Crystal	Case	Theory	Remark	EFS relative to neutral DB + HCl(g) [eV]
a Si dangling bond (backed by three C) near the interface of Al2O3 on 4H-SiC(0001)	0.8 Å into the 4H-SiC from interface 1, the Si face, (0001), of 4H-SiC against Al2O3, total charge 0, reaction: Si• + HCl → Si-Cl + H	HISS	one path at one site in one model; the path dips below its end; not checked against measurements	0.31